{"compound": "VOF3", "space_group": "Cm", "method": "r2SCAN+rVV10", "average electron effective mass [m0]": 47.00}
{"compound": "tetragonal TlLi₂Br₃", "space_group": "No. 115", "method": "r2SCAN+rVV10", "average electron effective mass [m0]": 0.41}
{"compound": "Na2Si2S5", "space_group": "Cmcm", "method": "r2SCAN meta-GGA", "average electron effective mass [m0]": 1.20}
{"compound": "monoclinic W₄Zn₃MgO₁₆", "space_group": "No. 3", "method": "r2SCAN meta-GGA", "average electron effective mass [m0]": 1.80}